Calculated properties

We ran CCSD(T)//ωB97X-D3(BJ) on the gas-phase dissociative ionization e⁻ + IrMeF → IrMe⁺ + F + 2 e⁻ (remark: not checked against measurements; a ground state's spin is unsure) and found that its thermodynamic threshold (T = 0 K) is 12.39 eV.